Ba₂CoCu₂O₂S₂ (I4/mmm) was studied in r2SCAN meta-GGA, where its 2p-projected electron count per O site in the occupied bands equals 5.2, its band center ε_2p − E_VBM of occupied O states equals -3.65 eV, its 3p-projected electron count per S site in the occupied bands equals 5.1 and its band center ε_3p − E_VBM of occupied S states equals -3.76 eV.